Computed values

compound; space group; case; method; cubic force at classical thermal amplitudes (% of harmonic); four-phonon scattering as a percentage of all scattering of heat-carrying phonons; coherence contribution to lattice thermal conductivity in percent
AsMgSbSr2; Cmc21, orthorhombic; for T = 600 K; r2SCAN+rVV10; 26; 10; 10
CoGeO6Ru; P-31c, trigonal; for T = 300 K; r2SCAN+U; 15; 3; 4
Lu2O4; C2/m, monoclinic; for T = 600 K; r2SCAN; 25; 6; 3
Cu2GeNiO4; P2/m, monoclinic; for T = 600 K; r2SCAN+U; 22; 20; 3
NiGeSe3; C2/m; at 600 K; r2SCAN+rVV10; 25; 23; 3
B6Mg4O12S; I-43m, cubic; for T = 300 K; r2SCAN; 12; 4; 3
Rb2Pt(IO3)6; R-3; at 600 K; r2SCAN; 23; 17; 48
O6RhSr3Yb; R-3c, rhombohedral; for T = 300 K; r2SCAN; 14; 4; 7
MnTi2O5; C2/c; at 600 K; r2SCAN+U; 21; 11; 33
matlockite-type strontium fluorobromide; -; for T = 600 K; r2SCAN; 26; 23; 14
Cs2MnSnTe4; Fddd, orthorhombic; for T = 300 K; r2SCAN+rVV10; 24; 19; 19
Ga2Te3; Imm2; at 300 K; r2SCAN+rVV10; 19; 14; 1
L12 InPt3; -; for T = 600 K; r2SCAN; 24; 15; 9
Y2ZnS4; Fd-3m; at 300 K; r2SCAN; 20; 8; 3
CuS7SiTb3; P63, hexagonal; for T = 300 K; r2SCAN; 16; 6; 9
La2NiO6Ti; P21/c, monoclinic; for T = 600 K; r2SCAN+U; 20; 10; 27
B6Ba7FeO18; R-3, rhombohedral; for T = 300 K; r2SCAN+U; 16; 11; 27
Zn3Mn9O16; P-4m2; at 300 K; r2SCAN+U; 16; 6; 4
CuPSe; Pnma, orthorhombic; for T = 300 K; r2SCAN; 21; 9; 2
AlCaO6ScSi; C2, monoclinic; for T = 600 K; r2SCAN; 19; 14; 28
FHoO3Se; P21/c, monoclinic; for T = 600 K; r2SCAN; 21; 12; 25
CaAl2Te4; P4/nbm; at 300 K; r2SCAN+rVV10; 18; 13; 6
F2Ga2O4Si; Pnma, orthorhombic; for T = 600 K; r2SCAN; 19; 7; 13
LiRhS4; P21/c, monoclinic; for T = 600 K; r2SCAN; 21; 9; 3